DFT results

When SrMgCuF8 in No. 8 is calculated with r2SCAN0, the lowest photon energy hν with α ≥ 10 μm⁻¹ is 2.926 eV, the optical reflectance for 589 nm light is 13.50 %, the refractive index at 589 nm is 2.162, the extinction coefficient κ (λ = 589 nm) is 0.000, the refractive index at 193 nm is 1.098 and the extinction coefficient κ (λ = 193 nm) is 1.017.

When Be8S7O in No. 44 is calculated with r²SCAN, the lowest photon energy hν with α ≥ 10 μm⁻¹ is 5.536 eV, the optical reflectance for 589 nm light is 15.50 %, the refractive index at 589 nm is 2.299, the extinction coefficient κ (λ = 589 nm) is 0.000, the refractive index at 193 nm is 3.587 and the extinction coefficient κ (λ = 193 nm) is 0.751.

We ran r²SCAN on YGa2AlN4 in No. 25 and found that its lowest photon energy hν with α ≥ 10 μm⁻¹ is 3.481 eV, its optical reflectance for 589 nm light is 19.21 %, its refractive index at 589 nm is 2.560, its extinction coefficient κ (λ = 589 nm) is 0.000, its refractive index at 193 nm is 2.471 and its extinction coefficient κ (λ = 193 nm) is 1.673.

When ordered LiGaSe1.5S0.5 in No. 5 is calculated with HSE, the lowest photon energy hν with α ≥ 10 μm⁻¹ is 4.102 eV, the optical reflectance for 589 nm light is 16.11 %, the refractive index at 589 nm is 2.341, the extinction coefficient κ (λ = 589 nm) is 0.000, the refractive index at 193 nm is 2.562 and the extinction coefficient κ (λ = 193 nm) is 1.594.

We ran GGA-PBEsol on BaTeS3 in Pnma and found that its lowest photon energy hν with α ≥ 10 μm⁻¹ is 2.175 eV, its optical reflectance for 589 nm light is 37.55 %, its refractive index at 589 nm is 4.152, its extinction coefficient κ (λ = 589 nm) is 0.228, its refractive index at 193 nm is 1.825 and its extinction coefficient κ (λ = 193 nm) is 1.992.

We ran r²SCAN on Mg4Se3O in Pm-3m and found that its lowest photon energy hν with α ≥ 10 μm⁻¹ is 3.872 eV, its optical reflectance for 589 nm light is 17.96 %, its refractive index at 589 nm is 2.471, its extinction coefficient κ (λ = 589 nm) is 0.015, its refractive index at 193 nm is 3.108 and its extinction coefficient κ (λ = 193 nm) is 1.976.

We ran GGA-PBEsol on Al3Ga5C6 in Pm (remark: doubtful: two programs disagree under PBEsol) and found that its lowest photon energy hν with α ≥ 10 μm⁻¹ is 2.716 eV.

When ordered K0.5Li0.5AgI2 in No. 23 is calculated with GGA-PBEsol, the lowest photon energy hν with α ≥ 10 μm⁻¹ is 2.868 eV, the optical reflectance for 589 nm light is 18.21 %, the refractive index at 589 nm is 2.489, the extinction coefficient κ (λ = 589 nm) is 0.000, the refractive index at 193 nm is 2.029 and the extinction coefficient κ (λ = 193 nm) is 1.351.

When ordered CuGaTe0.5S1.5 in No. 5 is calculated with r²SCAN, the lowest photon energy hν with α ≥ 10 μm⁻¹ is 2.086 eV, the optical reflectance for 589 nm light is 32.66 %, the refractive index at 589 nm is 3.589, the extinction coefficient κ (λ = 589 nm) is 0.507, the refractive index at 193 nm is 2.383 and the extinction coefficient κ (λ = 193 nm) is 2.037.

When AgGaP2Se6 in No. 5 is calculated with rev-vdW-DF2, the lowest photon energy hν with α ≥ 10 μm⁻¹ is 1.655 eV, the optical reflectance for 589 nm light is 37.30 %, the refractive index at 589 nm is 3.691, the extinction coefficient κ (λ = 589 nm) is 1.241, the refractive index at 193 nm is 1.898 and the extinction coefficient κ (λ = 193 nm) is 2.485.

We ran HSE on Mg5BeS3Te3 in No. 8 and found that its lowest photon energy hν with α ≥ 10 μm⁻¹ is 4.232 eV, its optical reflectance for 589 nm light is 15.98 %, its refractive index at 589 nm is 2.332, its extinction coefficient κ (λ = 589 nm) is 0.000, its refractive index at 193 nm is 2.465 and its extinction coefficient κ (λ = 193 nm) is 1.987.

When cubic BaSnO3 in Pm-3m is calculated with TASK, the lowest photon energy hν with α ≥ 10 μm⁻¹ is 6.294 eV, the optical reflectance for 589 nm light is 10.36 %, the refractive index at 589 nm is 1.949, the extinction coefficient κ (λ = 589 nm) is 0.000, the refractive index at 193 nm is 2.191 and the extinction coefficient κ (λ = 193 nm) is 0.171. In experiments on BaSnO3 (Pm-3m), the refractive index is 2.2 (cubic perovskite, single crystal, at 400 nm).

When BaAl4O7 in No. 31 is calculated with r²SCAN, the lowest photon energy hν with α ≥ 10 μm⁻¹ is 6.599 eV, the optical reflectance for 589 nm light is 6.449 %, the refractive index at 589 nm is 1.681, the extinction coefficient κ (λ = 589 nm) is 0.000, the refractive index at 193 nm is 2.033 and the extinction coefficient κ (λ = 193 nm) is 0.129.

We ran PBE0 on NaCuTiF6 in P312 and found that its lowest photon energy hν with α ≥ 10 μm⁻¹ is 3.469 eV, its optical reflectance for 589 nm light is 9.440 %, its refractive index at 589 nm is 1.887, its extinction coefficient κ (λ = 589 nm) is 0.000, its refractive index at 193 nm is 0.997 and its extinction coefficient κ (λ = 193 nm) is 0.229.

When FeSi-type osmium monosilicide is calculated with evGW0@PBEsol, the lowest photon energy hν with α ≥ 10 μm⁻¹ is 1.387 eV, the optical reflectance for 589 nm light is 44.36 %, the refractive index at 589 nm is 4.774, the extinction coefficient κ (λ = 589 nm) is 0.991, the refractive index at 193 nm is 3.452 and the extinction coefficient κ (λ = 193 nm) is 2.020.

When Mg2Pb3Se3TeS in No. 44 is calculated with HSE, the lowest photon energy hν with α ≥ 10 μm⁻¹ is 2.101 eV, the optical reflectance for 589 nm light is 41.09 %, the refractive index at 589 nm is 4.519, the extinction coefficient κ (λ = 589 nm) is 0.474, the refractive index at 193 nm is 1.400 and the extinction coefficient κ (λ = 193 nm) is 1.716.